DFT results

Task: estimate the PBEsol+DMFT result for intermetallic Rh2CoAl3 (No. 123).
Answer: highest long-lived on-site d-electron moment in the paramagnetic (PM) phase 0.248 μ_B, maximum instantaneous local moment of a d shell 1.356 μ_B and mass enhancement factor 1.410